crystal; symmetry; system; functional; result
Sc₅Pt₄Ge₆; Immm, #71; -; r²SCAN, from the optical spectrum; free-carrier plasma frequency ω_p 2.23 eV
SrAu₂O₄; I4₁/a, #88; -; Boltzmann equation in r²SCAN; "Wigner coherence term as a fraction of the total lattice thermal conductivity at 300 K (r2SCAN, Boltzmann transport) 1.43 %; r2SCAN anisotropy ratio (max/min) of the lattice thermal conductivity κ_L at 300 K 1.23; κ_lat along the lowest-conductivity axis (T = 300 K, r²SCAN) 13.64 W/m·K; mode-averaged phonon linewidth normalized by frequency at 300 K with the r2SCAN meta-GGA 0.9 %; average lattice thermal conductivity at 300 K from the Boltzmann transport equation with r2SCAN 14.69 W/m·K"
Pr₄Bi₃; I-43d, #220; -; r²SCAN+rVV10; V/N 32.9 Å³ per atom
CuPt-ordered Ga₀.₅Al₀.₅As; R3m, #160; -; r²SCAN with independent particles and HSE06's gap, at long wavelengths; "long-wavelength birefringence in the independent-particle approximation 0.010; long-wavelength refractive index (IPA) 3.04"
V₃Rh₅; Amm2, #38; -; DFT (r2SCAN); "maximum local moment m_max 1.34 μ_B; saturation magnetisation μ_0M_s 0.00 T; magnitude of the spin polarisation P at the Fermi energy 0.00 %; lowest energy among non-FM spin configurations, referenced to FM -32 meV per magnetic atom"
Ag2Al2Te3Se; C2; -; r²SCAN+rVV10; bulk elastic modulus 52 GPa
VSbO4; Pbcn; -; hybrid DFT (HSE06); computed electronic band gap 3.15 eV
TaCo3Ga2; P-3m1; (01-12) surface; DFT (r2SCAN); work function φ 4.60 eV
Mn₃Ir; P6₃/mmc, #194; (20-21) slab; DFT (r2SCAN); surface energy γ 1.95 J m⁻²
AgZn₂GaS₄; I-42m, #121; -; r²SCAN+rVV10; "lattice thermal conductivity κ_a at 300 K from r2SCAN BTE calculations 4.79 W/m·K; component of the lattice thermal conductivity tensor along b at 300 K (DFT-r2SCAN, BTE) 4.79 W/m·K; c-axis lattice thermal conductivity at 300 K from the Boltzmann transport equation with r2SCAN 4.09 W/m·K; phonon mean free path at 50% cumulative lattice thermal conductivity at 300 K (BTE, r2SCAN) 71.8 nm; average lattice thermal conductivity κ_L at 300 K without isotope scattering (Boltzmann transport equation, r2SCAN) 4.63 W/m·K; relative weight of four-phonon processes in the scattering of heat-conducting phonons at 300 K (r2SCAN Boltzmann transport) 24.9 %"
CsNaAg2Te2; C2/m; -; r²SCAN+rVV10; total magnetic moment per atom 0.00 μ_B/atom
ScInS₃; Fddd, #70; temperature: 300; Boltzmann equation in PET-MAD, on a structure that the potential relaxed and DFT didn't; "mean phonon thermal conductivity κ_ph at 300 K from the Peierls-Boltzmann equation with a learned interatomic potential 1.24 W/m·K; largest eigenvalue of the κ_l tensor at 300 K (MLIP + BTE) 1.44 W/m·K; Boltzmann-transport lattice thermal conductivity κ_l along the poorest-conducting direction at 300 K from a machine-learned force field 0.97 W/m·K; κ_ph anisotropy ratio (max/min, 300 K, MLFF + BTE) 1.49; direction-averaged LTC in the isotopically pure limit at 300 K (MLP-based phonon BTE) 1.24 W/m·K; avg. phonon linewidth/frequency (300 K, BTE, ML potential) 5.45 %"